Simulation summary

Formula; Symmetry; Case; Method; Result; measured
ordered Ga0.875Al0.125S; P3m1, #156; +0.5% uniaxial strain along [11-20]; r2SCAN+D3(BJ); volume per atom 22 Å³/atom; -
MnP-type WP; Pnma; +1.5% biaxial strain in the (001) plane; hybrid DFT (HSE06); calculated band gap 0.0 eV; unstrained WP (B31, Pnma): band gap 0 eV (a metal, no gap)